Computed values

PBEsol gives the (110) surface of CoNiSi2 (space group Pmm2) (4.3 Å film) a work function of 4.99 eV.
PBEsol gives a (11-20)-oriented surface of CoCuSi4 (space group R-3m) (d_slab = 3.9 Å) a work function of 4.61 eV.
PBEsol gives a slab model of the (10-10) surface of MnSb (thickness ~10 Å, As replacing the outermost Sb atoms) a work function of 4.66 eV.
PBEsol predicts that the (010) surface of Pt3S2Se4 (space group C2/m) (7.4 Å film) has a work function of 5.08 eV.